Computed values

nitrogen-containing SiO₂ on the (001) surface of silicon, Si atom (bonded to 3 O at 1.61 to 1.63 Å and 1 Se at 2.22 Å; bonded to the added Se; 1.7 Å into the amorphous SiO2 from the interface) at an N dangling bond (backed by two Si) with Se in place of the N (charge 0; 2.1 Å into the amorphous SiO2 from the interface) in a stack | r2SCAN ΔSCF on HSE06 geometries (remark: atoms' shifts narrowly missed their lab check; one small model of the interface; the frozen core made Si's shifts 12% too large in test molecules; includes this model's interface dipole) | Si 2p CLS vs. the average BE inside defect-free Si: 3.44 eV
diamond cubic Si [Fd-3m], C on Si's site next to interstitial H, charge -1, atom: Si with 1 C at 1.96 Å and 3 Si at 2.34 to 2.41 Å, 2.0 Å from the defect | HSE06 ΔSCF on r2SCAN geometries (remark: such values missed their lab check; one k-point can split like atoms by about 0.3 eV; the frozen core may make Si's shifts 10 to 20% too large) | Si 2p core-level binding energy shift from the defect-free crystal: 0.22 eV
SiO₂/4H-SiC (polar faces, model 4), Si atom (bonded to 4 O at 1.63 to 1.64 Å; 5.1 Å into the amorphous SiO2 from the interface at the Si face (0001) of 4H-SiC) in a stack | r2SCAN ΔSCF on HSE06 geometries (remark: atoms' shifts narrowly missed their lab check; one small model of the interface; the frozen core made Si's shifts 12% too large in test molecules; includes this model's interface dipole) | Si 2p CLS vs. mean BE inside 4H-SiC: 3.12 eV